Computed values

- Na₂Si₂O₅ with an amorphous structure, one triplet O2 molecule, at one cell's bottleneck, in a ring of 1 Na, 5 Si and 6 O atoms, centred 1.99 Å from the nearest atom of the undisturbed glass, closest contact O to Na 2.40 Å, at the transition state: r2SCAN+rVV10 (remark: a learned potential made the glass; bonds of the glass change; the search can miss sites where the gas takes an electron or reacts) overall charge on the molecule by Bader partitioning -0.16 e, fraction of the free-molecule spin retained on the molecule 0.94, molecular bond length d 1.238 angstrom, Δr_max of the host atoms 1.82 angstrom, glass deformation energy E_def 0.66 eV, residual strain energy E_strain after removing the gas 0.20 eV
- amorphous La2Si2O7, one H2O molecule, at one cell's lowest site, centred 2 Å from the nearest atom of the undisturbed glass, closest contact H to O 1.51 Å, at rest: r2SCAN+rVV10 (remark: a learned potential made the glass; bonds of the glass change; for the intact gas, which may also react with the glass) overall charge on the molecule by Bader partitioning -0.04 e, bond length (maximum over the molecule's bonds) 1.021 angstrom, Δr_max of the host atoms 1.08 angstrom, glass deformation energy E_def 0.45 eV
- amorphous Zr2Al2O7, one N2 molecule, at one cell's lowest site, centred 1.86 Å from the nearest atom of the undisturbed glass, closest contact N to O 2.28 Å, at rest: r2SCAN+rVV10 (remark: a learned potential made the glass; for the intact gas, which may also react with the glass) overall charge on the molecule by Bader partitioning -0.23 e, molecular bond length d 1.129 angstrom, Δr_max of the host atoms 0.61 angstrom, glass deformation energy E_def 0.88 eV
- GeSe₂ with an amorphous structure, one HCl molecule, transition state with closest guest–host pair H···Se at 2.20 Å, in one cell's bottleneck centred 1.69 Å from the nearest atom of the glass without the guest: r2SCAN+rVV10 (remark: a learned potential made the glass; the gas only turns or shifts at the saddle; the barrier is only a lower bound for its path; a lower path may be missing; the top is approximate, as no saddle converged) overall charge on the molecule by Bader partitioning -0.07 e, molecular bond length d 1.325 angstrom, Δr_max of the host atoms 1.69 angstrom, glass deformation energy E_def 0.87 eV, residual strain energy E_strain after removing the gas 0.37 eV
- ZnSnO₃ with an amorphous structure, one H2 molecule, transition state with closest guest–host pair H···O at 1.68 Å, in one cell's bottleneck centred 1.66 Å from the nearest atom of the glass without the guest: r2SCAN+rVV10 (remark: a learned potential made the glass; for the intact gas, which may also react with the glass; the gas reacts beyond the saddle; the energy may include a settling of the glass; a lower path may be missing) overall charge on the molecule by Bader partitioning 0.01 e, molecular bond length d 0.768 angstrom, Δr_max of the host atoms 0.40 angstrom, glass deformation energy E_def 0.57 eV
- WO₃ with an amorphous structure, one N2 molecule, transition state with closest guest–host pair N···O at 3.00 Å, in one cell's bottleneck centred 2.89 Å from the nearest atom of the glass without the guest: r2SCAN+rVV10 (remark: a learned potential made the glass; its cells are open ones, with large voids; what the saddle joins is unconfirmed; a lower path may be missing; the top is approximate, as no saddle converged) overall charge on the molecule by Bader partitioning 0.00 e, molecular bond length d 1.111 angstrom, Δr_max of the host atoms 0.12 angstrom, glass deformation energy E_def 0.01 eV
- Hf₂Si₂O₅N₂ with an amorphous structure, one H2O molecule, at one cell's bottleneck, in a ring of 3 Hf, 2 Si, 1 N and 4 O atoms, centred 1.84 Å from the nearest atom of the undisturbed glass, closest contact H to O 1.45 Å, at the transition state: r2SCAN+rVV10 (remark: a learned potential made the glass; for the intact gas, which may also react with the glass) overall charge on the molecule by Bader partitioning -0.04 e, bond length (maximum over the molecule's bonds) 0.994 angstrom, Δr_max of the host atoms 0.64 angstrom, glass deformation energy E_def 1.07 eV
- SnO₂ with an amorphous structure, one H2 molecule, at one cell's bottleneck, in a ring of 4 Sn and 4 O atoms, centred 1.6 Å from the nearest atom of the undisturbed glass, closest contact H to O 1.79 Å, at the transition state: r2SCAN+rVV10 (remark: a learned potential made the glass; for the intact gas, which may also react with the glass) overall charge on the molecule by Bader partitioning 0.04 e, molecular bond length d 0.749 angstrom, Δr_max of the host atoms 0.43 angstrom, glass deformation energy E_def 0.90 eV
- amorphous MgAl2O4, one triplet O2 molecule, at one cell's bottleneck, in a ring of 3 Al, 2 Mg and 5 O atoms, centred 1.61 Å from the nearest atom of the undisturbed glass, closest contact O to O 2.21 Å, at the transition state: r2SCAN+rVV10 (remark: a learned potential made the glass; bonds of the glass change; the search can miss sites where the gas takes an electron or reacts; for the intact gas, which may also react with the glass; the gas is partly an ion, which semilocal DFT favours; a lower path may be missing) overall charge on the molecule by Bader partitioning -0.39 e, fraction of the free-molecule spin retained on the molecule 0.83, molecular bond length d 1.258 angstrom, Δr_max of the host atoms 0.83 angstrom, glass deformation energy E_def 1.54 eV
- Al₂O₃ with an amorphous structure, one triplet O2 molecule, transition state with closest guest–host pair O···Al at 2.02 Å, in one cell's bottleneck centred 1.2 Å from the nearest atom of the glass without the guest: r2SCAN+rVV10 (remark: a learned potential made the glass; bonds of the glass change; the search can miss sites where the gas takes an electron or reacts; for the intact gas, which may also react with the glass; what the saddle joins is unconfirmed; the barrier is only a lower bound for its path; the gas is partly an ion, which semilocal DFT favours; some of the gas's spin passes to the glass; a lower path may be missing) overall charge on the molecule by Bader partitioning -0.61 e, fraction of the free-molecule spin retained on the molecule 0.70, molecular bond length d 1.307 angstrom, Δr_max of the host atoms 1.21 angstrom, glass deformation energy E_def 4.03 eV, residual strain energy E_strain after removing the gas 0.37 eV
- amorphous ZrSiO4, one H2 molecule, at one cell's lowest site, centred 2.55 Å from the nearest atom of the undisturbed glass, closest contact H to O 2.43 Å, at rest: r2SCAN+rVV10 (remark: a learned potential made the glass) overall charge on the molecule by Bader partitioning 0.00 e, molecular bond length d 0.747 angstrom, Δr_max of the host atoms 0.09 angstrom, glass deformation energy E_def 0.01 eV
- amorphous GeO2, one NH3 molecule, at one cell's bottleneck, in a ring of 11 Ge and 11 O atoms, centred 1.67 Å from the nearest atom of the undisturbed glass, closest contact H to O 2.16 Å, at the transition state: r2SCAN+rVV10 (remark: a learned potential made the glass; a lower path may be missing) overall charge on the molecule by Bader partitioning 0.05 e, bond length (maximum over the molecule's bonds) 1.020 angstrom, Δr_max of the host atoms 1.36 angstrom, glass deformation energy E_def 0.68 eV
- amorphous SiO_x (x = 1.75) in a supercell of composition Si₄₀O₇₀, one HF molecule, at one cell's bottleneck, in a ring of 10 Si and 9 O atoms, centred 1.97 Å from the nearest atom of the undisturbed glass, closest contact H to O 1.49 Å, at the transition state: r2SCAN+rVV10 (remark: the glass is a bond-switching model) overall charge on the molecule by Bader partitioning -0.06 e, molecular bond length d 0.960 angstrom, Δr_max of the host atoms 0.54 angstrom, glass deformation energy E_def 0.39 eV
- BSG (Si₃₀B₈O₇₂, B:Si = 4:15), one N2 molecule, at one cell's bottleneck, in a ring of 6 Si, 2 B and 8 O atoms, centred 2.04 Å from the nearest atom of the undisturbed glass, closest contact N to O 2.47 Å, at the transition state: r2SCAN+rVV10 (remark: the glass is a bond-switching model) overall charge on the molecule by Bader partitioning -0.03 e, molecular bond length d 1.112 angstrom, Δr_max of the host atoms 0.47 angstrom, glass deformation energy E_def 0.52 eV